Simulation summary

When tetragonal Ag₂ZnPbTe₄ [I-4] is calculated with SevenNet-0 (machine-learned potential), the elastic stiffness constant C44 is 8.59 GPa, the polycrystalline Poisson's ratio ν (Hill average) is 0.429, the speed of sound (longitudinal, polycrystalline) is 2.615 km/s, the transverse acoustic velocity vT in polycrystalline form is 0.921 km/s and the elastic-constant Debye temperature TD is 95.51 K.
We ran DFT-PBEsol on tetragonal FeNi₂ZnN [P4/mmm] and found that its elastic stiffness constant C44 is 73.24 GPa, its largest on-site spin moment is 1.257 μB, its polycrystalline Poisson's ratio ν (Hill average) is 0.320, its speed of sound (longitudinal, polycrystalline) is 6.249 km/s, its transverse acoustic velocity vT in polycrystalline form is 3.217 km/s and its elastic-constant Debye temperature TD is 494.4 K.
When tetragonal AlLaSn [P4/nmm] is calculated with MACE-MPA-0 (machine-learned potential), the elastic stiffness constant C44 is 7.18 GPa, the polycrystalline Poisson's ratio ν (Hill average) is 0.412, the speed of sound (longitudinal, polycrystalline) is 3.407 km/s, the transverse acoustic velocity vT in polycrystalline form is 1.319 km/s and the elastic-constant Debye temperature TD is 148.5 K.
We ran PET-OMAD-S (machine-learned potential) on tetragonal Mg₂Y₃Sc [P4/mmm] and found that its elastic stiffness constant C44 is 38.22 GPa, its polycrystalline Poisson's ratio ν (Hill average) is 0.324, its speed of sound (longitudinal, polycrystalline) is 4.134 km/s, its transverse acoustic velocity vT in polycrystalline form is 2.111 km/s and its elastic-constant Debye temperature TD is 235.1 K.